* MnCrTi2O6 (manganese chromium titanium oxide) (R3, No. 146): DFT (PBE) (remark: not the ground state) net moment 0.7 μB per atom
* FeCo intermetallic (Pm-3m, No. 221): DFT (PBE) net moment 2.2 μB per atom [experiment: saturation moment per atom = 2.5 μB (ordered CsCl type, 298 K, atomically ordered, approximate value)]
* WCr22C6 (tungsten chromium carbide) (Fm-3m, No. 225): DFT (PBE) net moment 0.0 μB per atom
* 1T-vanadium ditelluride (P-3m1, No. 164): HSE06 hybrid DFT net moment 0.5 μB per atom
* LaFeO3 (lanthanum ferrite) (R-3c, No. 167): HSE06 hybrid DFT net moment 1.0 μB per atom [experiment: LaFeO3 (orthorhombic perovskite, Pnma): saturation moment per atom = 0.0088 μB (single crystal, in a saturating field, weak ferromagnetic moment of canted antiferromagnet, bulk)]
* RbTiSSe (Pmm2, No. 25), on the lattice of KTiSSe: DFT-LDA net moment 0.2 μB per atom
* MnZn4 intermetallic (Im-3m, No. 229), +2% uniaxial strain along [001], other dimensions held: DFT (PBEsol) (remark: not the ground state) net moment 0.0 μB per atom
* Ta3Cr2Ga6 intermetallic (Pmmn, No. 59): DFT (PBE) net moment 0.1 μB per atom
* K2Co3TiF12 (potassium cobalt titanium fluoride) (R-3m, No. 166): r2SCAN meta-GGA net moment 0.5 μB per atom
* Li2BeCrO4 (lithium beryllium chromium oxide) (C2221, No. 20): r2SCAN meta-GGA net moment 0.2 μB per atom
* Mn5CdTe (manganese cadmium telluride) (P4/mmm, No. 123): DFT (PBEsol) net moment 0.0 μB per atom
* MnSnSe3 (R3), +1% uniaxial strain along [0001]: r2SCAN meta-GGA net moment 0.8 μB per atom